Simulation summary

compound & symmetry & case & functional & binding energy (BE) of one additional P atom [eV] & relaxation volume of one P interstitial [Å³] & change in total magnetization of the cell upon insertion of one P atom [μB] \\
\hline
gadolinium yttrium oxide (GdYO$_{2}$) & P6$_{3}$/mmc, #194 & P$_{\mathrm{i}}$ defect & r2SCAN & 0.01 & 8.4 & 0.32 \\